Calculated properties

Formula  Space group  Case  Method  Remark  Result
TaNbPt  P4/nmm  -  LDA  doubtful: it includes the strain energy of another functional's geometry  ΔE_f -0.4 eV atom⁻¹
AuS2Cl  C2221  +1% uniaxial strain along [100], other dimensions held  r²SCAN+D3(BJ)  doubtful  electron effective mass m* 0.85 m_e
tetragonal Y2CrAlO6  P4/mmm, No. 123  -  M05-2X  not the ground state  largest atomic spin magnetic moment 2.789 Bohr magnetons
monoclinic ZrV3O8  Cm, No. 8  -  GGA-PBEsol  -  mean density of states in a window of roughly ±0.4 eV centred on E_F 0.364 states/eV per atom; spin polarisation in the vicinity of the Fermi level 89.87 %; largest atomic spin magnetic moment 1.271 Bohr magnetons
CaCu3Si2  P63/mmc  -  BEEF-vdW  -  mean density of states in a window of roughly ±0.4 eV centred on E_F 0.345 states/eV per atom
Pb3MgS4  Cmmm  -  r²SCAN  -  harmonic average of the effective mass of holes over crystal directions 0.134 m_e; median optical transition energy E_med 3.773 eV
C14H8Se2  P21/c  +2% biaxial strain in the (100) plane  r²SCAN+D3(BJ)  -  distance from selenium to the furthest atom in its first coordination sphere 1.887 Å
monoclinic CuCd2InS4  Cm, No. 8  -  HSE  -  computed lowest direct bandgap 1.135 eV; median optical transition energy E_med 6.393 eV
orthorhombic MgZn5S6  C222, No. 21  uniaxial strain ∥ [001]: -3%, transverse dimensions constant  PET-OMAD-S+D3(BJ) (machine-learned potential)  -  elastic strain energy 5.461 meV per atom; longitudinal stress in uniaxial tension (+) or compression (−) -3.095 GPa
cubic Sc3BiO  Pm-3m, No. 221  keeping the Sc3InO lattice  r²SCAN  -  mean distance to the closest neighbouring atom 2.406 Å; average Bi-site bond length (12 nearest neighbors) 3.142 Å
cubic Ba4Pd  Pm-3m, No. 221  -  WC  -  computed bandgap 0.0 eV
Co2AgPd  P21/m  on the lattice of Co2NiPd  HSE  -  mean density of states in a window of roughly ±0.2 eV centred on E_F 0.289 states/eV per atom; spin polarisation in the vicinity of the Fermi level -33.22 %; largest atomic spin magnetic moment 2.148 Bohr magnetons
rhombohedral SnGe6Se3Te4  R3m, No. 160  -  r²SCAN+rVV10  doubtful: the gap is so narrow that the bands may be inverted  electron effective mass m* 0.21 m_e
tetragonal Rb3AlF6  I4/mmm, No. 139  keeping the Cs3AlF6 lattice  evGW0@PBEsol  -  computed bandgap 9.2 eV
VAu6Cu  P4/mmm  -  GGA-PBEsol  -  ΔE_f 0.0 eV atom⁻¹
tetragonal VMoFe  P4/nmm, No. 129  keeping the VCrFe lattice  GGA-PBEsol  -  net spin moment 0.4 μ_B/atom
orthorhombic CaCdCu4O6  Pmm2, No. 25  (001) biaxial strain, ε = +1%  PBEsol+DMFT  -  maximum dynamically screened moment of a d shell in the paramagnetic state 0.837 Bohr magnetons; largest equal-time local magnetic moment of any d shell 0.936 Bohr magnetons
monoclinic CsZnAlP2  C2/m, No. 12  -  PET-MAD-S 1.6 (machine-learned potential)  -  average volume per atom 26 Å3/atom
trigonal Sn3ZrS3Se5  P3m1, No. 156  -  HSEsol  -  computed bandgap 1.2 eV
rhombohedral Ba2IrNiZn6  R-3m, No. 166  uniaxial strain ∥ [1-100]: +2%  BEEF-vdW  -  computed bandgap 0.0 eV
monoclinic benzene (C6H6)  P21/c  at 0.5 GPa  PET-OMAD-S+D3(BJ) (machine-learned potential)  -  frequency of the lowest Γ-point optical mode (negative values denote imaginary frequencies) 48.67 cm-1
trigonal Hg2Cd2SeTe3  P3m1, No. 156  -  GGA-PBEsol  -  Voigt–Reuss–Hill shear modulus 13.33 GPa; Young's modulus (Voigt–Reuss–Hill average) 36.24 GPa; elastic stiffness c11 61.48 GPa; elastic stiffness c12 36.36 GPa; elastic stiffness c13 29.30 GPa; elastic stiffness c33 72.98 GPa
RuBiO3  Pm-3m  -  PBEsol+DMFT  -  maximum dynamically screened moment of a d shell in the paramagnetic state 0.540 Bohr magnetons; largest equal-time local magnetic moment of any d shell 1.389 Bohr magnetons; m*/m_band 1.726
MgZnGeSiAs4  I-4  +2.4% uniaxial strain along [110]  HSE  -  computed lowest direct bandgap 1.591 eV; elastic strain energy 3.593 meV per atom; longitudinal stress in uniaxial tension (+) or compression (−) 2.089 GPa